First-principles data

With ωB97X-D3(BJ), we obtain for the transition state of the gas-phase protolysis Ti(CH3CH(CH3)O)4 + CH3OH → Ti(CH3CH(CH3)O)3(CH3O) + CH3CH(CH3)OH (singlet path) an interatomic distance R(H-O) of the incipient bond of 1.19 Å and a Mayer bond order of the incipient H···O bond of 0.47. With ωB97X-D3(BJ), we obtain for the transition state of the gas-phase protolysis TaH(CH3O)4 + H2 → TaH2(CH3O)3 + CH3OH (singlet path) an interatomic distance R(H-O) of the incipient bond of 1.23 Å and a Mayer bond order of the incipient H···O bond of 0.39. Calculations on the reactant complex of the gas-phase protolysis MoO2(acac)2 + CH3CH(CH3)OH → MoO2(CH3CH(CH3)O)(acac) + Hacac (singlet; Hacac: acetylacetone (enol), acac: acetylacetonate) with ωB97X-D3(BJ) yield a H-O internuclear distance for the bond formed in going from reactants to products of 1.91 Å and a Mayer bond order of the H–O bond formed in the reaction of 0.02. Calculations on the gas-phase protolysis MnCp2 + CH3OH → Mn(CH3O)Cp + CpH with ωB97X-D3(BJ) yield a r(H-O) for the reacting bond of reactant 2 of 0.96 Å and a Mayer bond order of the second reactant's reacting hydrogen–oxygen bond of 0.98. With ωB97X-D3(BJ), we obtain for the product complex of the gas-phase protolysis Ru(acac)3 + HI → Ru(acac)2I + Hacac (doublet; Hacac: acetylacetone (enol), acac: acetylacetonate) a H-O internuclear distance for the bond formed in going from reactants to products of 1.00 Å and a Mayer bond order of the H–O bond formed in the reaction of 0.90. Calculations on the product complex of the gas-phase silylation Cu(hfac)(cod) + SiH4 → Cu(SiH3)(cod) + Hhfac (singlet; Hhfac: hexafluoroacetylacetone (enol), cod: 1,5-cyclooctadiene, hfac: hexafluoroacetylacetonate) with ωB97X-D3(BJ) yield a H-O internuclear distance for the bond formed in going from reactants to products of 0.99 Å and a Mayer bond order of the H–O bond formed in the reaction of 0.89. Calculations on the gas-phase acac/silyl exchange Ir(acac)(cod) + SiH$_{2}$Cl$_{2}$ → Ir(SiHCl$_{2}$)(cod) + Hacac (Hacac: acetylacetone (enol), acac: acetylacetonate, cod: 1,5-cyclooctadiene) with ωB97X-D3(BJ) yield a length of the newly formed H–O bond in the second product of 1.01 Å and a second-product Mayer bond order for the newly created H–O bond of 0.86.